Computed values

With rev-vdW-DF2, we obtain for Ir in place of one Ti atom 4.5 Å below the Si-terminated C49-TiSi2(021) surface (axes a < c < b) (remark: the real surface would probably be partly covered by its own adatoms) a height of Ir relative to the top atomic plane of the clean surface of -4.42 Å, an off-site displacement of Ir of 0.35 Å, a shortest Ir–Si distance of 2.45 Å, a net Bader charge of Ir of -1.31 e and a maximum relaxation distance of any host atom of 0.12 Å.